Simulation summary

When CdGaSbTe in R3m (+1.5% equibiaxial strain in (0001)) is calculated with SevenNet-0 (machine-learned potential), the energy relative to the unstrained structure is 2.276 meV atom⁻¹ and the avg. in-plane stress (+ = tension) is 0.739 GPa.
When Ga4NP2As in I-42m (+5.4% shear strain between [110] and [001]) is calculated with PET-OMAD-S+D3(BJ) (machine-learned potential), the energy relative to the unstrained structure is 11.59 meV atom⁻¹ and the shearing stress is 3.933 GPa.
When PbSeSnTe in P2_1/m (+2.4% shear, axes [100] and [010]) is calculated with PET-OMat-S (machine-learned potential), the energy relative to the unstrained structure is 1.338 meV atom⁻¹ and the shearing stress is 0.553 GPa.
We ran r2SCAN meta-GGA on AuH2Li in R-3m (-3% uniaxial strain parallel to [11-20]) and found that its energy relative to the unstrained structure is 1.513 meV atom⁻¹ and its σ_uniaxial (tensile > 0) is -1.574 GPa.
When Ga4Te3Se in P3m1 (+1.5% shear strain between [0001] and [11-20]) is calculated with r²SCAN+D3(BJ), the energy relative to the unstrained structure is 0.171 meV atom⁻¹ and the shearing stress is 0.125 GPa.
When Cl2O2W in Pmc2_1 ((100)-plane biaxial strain: -3%, cell clamped out of plane) is calculated with rVV10, the energy relative to the unstrained structure is 23.88 meV atom⁻¹ and the avg. in-plane stress (+ = tension) is -6.132 GPa.
When A15 AlV3 (-0.75% uniaxial strain parallel to [110]) is calculated with HSE06 hybrid DFT (remark: doubtful), the energy relative to the unstrained structure is -5.930 meV atom⁻¹ and the σ_uniaxial (tensile > 0) is -0.200 GPa.
We ran PET-MAD-S 1.6 (machine-learned potential) on PtSiTi in F-43m (+1% equibiaxial strain in (110)) and found that its energy relative to the unstrained structure is 3.330 meV atom⁻¹ and its avg. in-plane stress (+ = tension) is 3.040 GPa.
When ordered Ga0.75Al0.25P in R3m (-2.4% uniaxial strain parallel to [0001]) is calculated with DFT (PBEsol), the energy relative to the unstrained structure is 5.995 meV atom⁻¹ and the σ_uniaxial (tensile > 0) is -3.799 GPa.
We ran PBEsol+D3(BJ) on AlAs3GaIn in P3m1 (+1.5% uniaxial strain parallel to [0001]) and found that its energy relative to the unstrained structure is 1.921 meV atom⁻¹ and its σ_uniaxial (tensile > 0) is 1.775 GPa.
We ran DFT (PBEsol) on Ga2O3 in R3m (-1% equibiaxial strain in (0001)) and found that its energy relative to the unstrained structure is 3.314 meV atom⁻¹ and its avg. in-plane stress (+ = tension) is -5.005 GPa.
When InGaAs2 in Cm (+1.5% biaxial strain in the (001) plane, other dimensions held) is calculated with DFT-LDA, the energy relative to the unstrained structure is 5.024 meV atom⁻¹ and the avg. in-plane stress (+ = tension) is 2.089 GPa.
When ordered ZnS0.6Te0.4 in C2 (-3% uniaxial strain parallel to [010]) is calculated with r2SCAN meta-GGA, the energy relative to the unstrained structure is 3.269 meV atom⁻¹ and the σ_uniaxial (tensile > 0) is -1.473 GPa.
When Hg2Cd2Se3Te in Pm (+1.5% biaxial strain in the (100) plane, other dimensions held) is calculated with PET-OMAD-S+D3(BJ) (machine-learned potential), the energy relative to the unstrained structure is 4.488 meV atom⁻¹ and the avg. in-plane stress (+ = tension) is 1.615 GPa.
We ran rev-vdW-DF2 on CdHg2STe3Zn in Amm2 (-2.4% equibiaxial strain in (001)) and found that its energy relative to the unstrained structure is 4.748 meV atom⁻¹ and its avg. in-plane stress (+ = tension) is -1.057 GPa.
When SSe2Sr3 in P-3m1 (-0.5% uniaxial strain parallel to [1-100]) is calculated with optB86b-vdW, the energy relative to the unstrained structure is 0.173 meV atom⁻¹ and the σ_uniaxial (tensile > 0) is -0.330 GPa.